First-principles data

We ran r2SCAN meta-GGA on Ni2Rh2GeSi (space group P4mm, no. 99) and found that its real dielectric function ε_1(633 nm) is 4.2 and its imaginary permittivity ε″ at 633 nm is 19.

When calcium silver mercury chloride (CaAg2HgCl6) (space group R3, no. 146) is calculated with r2SCAN+rVV10, the basal-plane hole effective mass is 2.9 m_e and the hole effective mass along c is 2.1 m_e.